Calculated properties

## amorphous SiO2 with 2.1 OSiMe3 and 2.1 OH per nm², C atom (in C7H6O; bonded to 3 C) of reacted benzaldehyde (turned into C8H9O (with CH3 from the slab, on Si)), coverage 0.69 per nm²
PBEsol ΔSCF on r2SCAN+rVV10 geometries results
remark: not checked against measurements; one small patch, and a learned potential made the glass; the surface is metastable, as it has a lower form; other products may be lower
core-level C 1s binding-energy shift (relative to C bonded to 3 C in gaseous benzaldehyde): -1.42 eV

## CuAu-I ordered InGaAs2 (space group P-4m2), Be on Ga's site next to interstitial H, an ordered alloy, in its lowest form at each charge
HSE06 results
remark: not checked against measurements
ΔE^f (q = 0, hydrostatic, ΔV/V_0 = -1.5%): -4 meV
ΔE^f (q = 0, hydrostatic, ΔV/V_0 = +1.5%): 2 meV
change in defect formation energy at -2% biaxial strain in the (001) plane for charge state 0: 11 meV
change in defect formation energy at +2% biaxial strain in the (001) plane for charge state 0: -30 meV
change in defect formation energy at -1% strain under uniaxial stress along [100] of the tetragonal cell for charge state 0, most favorable orientation: -18 meV
change in defect formation energy at +1% strain under uniaxial stress along [100] of the tetragonal cell for charge state 0, most favorable orientation: -31 meV

## fluorite CeO2, Cr_Ce center
DD-RSH-CAM results
remark: a charge may not be stable; less sure for a partly filled d or f shell; r2SCAN misplaces the host's 4f levels; this method missed its lab check
(0/2+) thermodynamic transition level above the valence band edge: 1.55 eV
(0/2+) thermodynamic transition level below the conduction band edge: 3.58 eV

## sixfold-coordinated site on GaF3(01-12), reaction Ga* + 3 F* + 3 Hhfac(g) → Ga vacancy + Ga(hfac)3(g) + 3 HF(g) at a top Ga atom (originally bonded to 6 F), 2.01 nm² cell
rev-vdW-DF2//r2SCAN+rVV10 results
remark: r2SCAN+rVV10 missed its lab check on which materials etch
overall ΔE per removed atom: 2.43 eV

## rutile SnO2 (space group P42/mnm), vanadium (V, which isn't a vacancy) on Sn's site, charge 0, spin 1/2, about D2h symmetry, nucleus: O with 1 V at 1.95 Å and 2 Sn at 2.10 Å, 1.95 Å from the atom with the most spin, mean of 2 alike
HSE06 results
principal component of A(¹⁷O) with the smallest absolute value: 2.72 MHz
intermediate-magnitude principal value of the ¹⁷O hyperfine tensor: 4.13 MHz
oxygen-17 hyperfine interaction tensor eigenvalue farthest from zero: 6.16 MHz
core spin-polarisation contribution to A_iso(¹⁷O): -3.44 MHz

## the aqueous cleavage of the Si-O bond of Si(OH)3-OB(OH)3⁻ (a cluster model of borosilicate glass) by H3PO4 with H3O⁺, 3 further explicit waters, etchant at 1 mol/L, its parts already together, an alternative to the lowest path found, associative path
PBE0-D3(BJ)/SMD//B3LYP-D4 results
remark: this method missed its lab check
largest free energy barrier at 25 °C measured from the reactants or any preceding minimum: 61.7 kJ/mol

## pristine (0001) surface of hexagonal La2O3, ordered monolayer of the carboxylic acid C5H10O2 (R-COOH → RCOO* + H*, R = butyl, H* on a surface anion), 4.99 molecules per nm², 2 per cell
optB88-vdW on rev-vdW-DF2 geometries results
remark: this kind of calculation missed its lab check; such changes were mostly too negative; includes a rearrangement of the surface
work function shift ΔΦ on coating (vacuum-level step, excluding band bending): -0.37 eV

## amorphous oxide with a metal composition of In:Ga:Zn = 1:3:2, O atom (bonded to 2 In and 2 Zn; 2.92 Å from the defect) at an O vacancy (charge +2; the missing O was bonded to 1 In, 2 Ga and 1 Zn; nearest metals In at 2.1 Å, Zn at 2.3 Å, Ga at 2.4 Å, Ga at 2.4 Å and In at 2.8 Å)
r2SCAN results
remark: not checked against measurements; a learned potential made the glass; without the cell's charged background, about 0.2 eV higher per unit of positive charge; with the core hole its sign may differ
initial-state O 1s core-level binding energy shift relative to the O average in the defect-free film: -0.23 eV
initial-state contribution to the O 1s binding energy shift, referenced to the same atom with no defect present: 0.29 eV

## amorphous oxide with a metal composition of In:Ga:Zn = 3:1:1, O atom (bonded to 4 In; 2.95 Å from the defect) at interstitial H (charge +1; as a hydroxyl; nearest metals Zn at 2.3 Å, Zn at 2.5 Å, In at 2.6 Å, In at 2.8 Å and In at 2.8 Å)
r2SCAN results
remark: not checked against measurements; a learned potential made the glass; includes a lasting rearrangement of the glass; without the cell's charged background, about 0.2 eV higher per unit of positive charge; with the core hole its sign may differ
initial-state O 1s core-level binding energy shift relative to the O average in the defect-free film: -0.17 eV
initial-state contribution to the O 1s binding energy shift, referenced to the same atom with no defect present: -0.28 eV

## Ge, In_Ge-Li_i, at the measured lattice, charge 0
r2SCAN results
3-atom average of the Ge net atomic charge (Bader) at 2.4 Å from the defect center: -0.19 e
3-atom average of the Ge net atomic charge (Bader) at 3.3 Å from the defect center: -0.13 e
4-atom average of the Ge net atomic charge (Bader) at 3.8 Å from the defect center: -0.08 e
Bader charge on a single Ge atom at 4.2 Å from the defect centre: 0.01 e
3-atom average of the Ge net atomic charge (Bader) at 5.0 Å from the defect center: 0.01 e

## bare monoclinic ZrO2(-111), S atom (bonded to H and C, and to Zr of the surface; donating an H bond to O) of intact adsorbed BuSH, coverage 0.75 per nm²
HSE06 ΔSCF on r2SCAN+rVV10 geometries results
remark: its lab check passed, but had no case like this; at best metastable, as a reacted form is lower
S 2p3/2 core-level binding energy (CLBE, from the surface's pre-adsorption vacuum level, aligned to one measured peak): 168.39 eV

## gas-phase reaction CH2CCHCHCHCCH → CHCCHCCHCCH + H2
transition-state theory on CCSD(T)//PBE0-D3(BJ) with Lindemann falloff results
remark: the same calculation in ωB97M-V missed its lab check on main-group rates
lg(k/s⁻¹) at 300 °C in 100 Pa of N2: -19.5

## wurtzite AlN (space group P63mc), Si on Al's site next to Ti on Al's site, charge 0, spin 1, about C1 symmetry, nucleus: Al with 4 N at 1.84 to 1.90 Å, 3.16 Å from the atom with the most spin
PBEsol on HSE06 geometries results
remark: the isotropic part lacks core polarization
isotropic component of the aluminum-27 hyperfine interaction: 11.2 MHz
²⁷Al anisotropic hyperfine constant b (A∥ = a + 2b): 0.75 MHz

## amorphous Ga-Zn oxide (Ga:Zn = 5:1), Ga atom (neighbours O at 1.81, 1.82 and 1.84 Å; H at 1.59 Å; nearest metal Ga at 3.04 Å; 1.59 Å from the defect) at an O vacancy holding two H (charge 0; as two H on metals; the missing O was bonded to 3 Ga; nearest metals Ga at 1.7 Å, Ga at 1.9 Å, Ga at 2.0 Å, Ga at 3.2 Å and Zn at 3.2 Å)
LAK on r2SCAN geometries results
remark: such values missed their lab check; a learned potential made the glass; includes a lasting rearrangement of the glass
NQCC C_Q for Ga-71: 13.0 MHz
electric-field-gradient (EFG) asymmetry η: 0.79

## GaSb (F-43m) with Mg replacing 3.12% of the Ga atoms (5.5×10²⁰ cm⁻³), periodic array of neutral dopants, at the undoped r2SCAN+rVV10 lattice, no spin-orbit coupling
LAK on r2SCAN geometries results
remark: not checked against measurements
theoretical forbidden energy gap of the dopant-free host: 0.762 eV

## Sc–N bond cleavage in Sc(OH)F(H2O)-NHSc(OH)2(H2O) (a cluster model of ScN) by H3PO4 in aqueous solution, 3 further explicit waters, etchant at 1 mol/L, a path on which the metal first binds the new group
PBE0-D3(BJ)/SMD//B3LYP-D4 results
remark: this method missed its lab check; the change with temperature is unreliable; the metal has fewer neighbors than in many solids, so may react far more easily than its film; the metal may hold too few waters; ωB97M-V's barriers on metals are below measured ones; forms with a further bridge, which can be much lower, were left out
log10 of the Eyring rate constant per bond (s⁻¹) at 80 °C and 1 M etchant: 5.3
log10 of the Eyring rate constant per bond (s⁻¹) at 160 °C and 1 M etchant: 6.6